Simulation summary

An O atom (bonded to 1 In, 1 Ga and 2 Zn; 2.63 Å from the defect) at an O vacancy holding one H (charge -1; as H on metal; the missing O was bonded to 3 In and 1 Zn; nearest metals Zn at 1.5 Å, Zn at 1.7 Å, Zn at 1.8 Å, Zn at 2.4 Å and Zn at 3.2 Å) in InGaZnO₄ (amorphous) was studied in r2SCAN meta-GGA (remark: not checked against measurements; a learned potential made the glass; metals trap two of the electrons, and in HSE06 such forms are almost never as stable as charge +1; includes a lasting rearrangement of the glass; without the cell's charged background, about 0.2 eV higher per unit of positive charge; with the core hole its sign may differ), where its O 1s BE shift (initial state only) vs. mean O BE of the defect-free film equals 0.37 eV and its ΔEB(O 1s, initial state) with respect to the same site in the defect-free cell equals 0.16 eV.